* rhombohedral aluminum oxide (R3̄c), cleavage through a sheet of interstitial H in the (01-12) plane, corundum phase, H areal density 4.1 nm⁻² or 1 per in-plane primitive cell, neutral supercell, cut across a 1.35 Å interlayer spacing, O termination on both sides: HSE06 on r²SCAN geometries (remark: not checked against measurements; may depend on the slab's thickness) change in the relaxed work of separation per H atom (its segregation energy from the crystal to the new surface, negative if it embrittles) -2.17 eV, relative change in the relaxed work of separation (from the pure crystal's) -39.3 %, relaxed work of separation (both faces together) 2.21 J/m²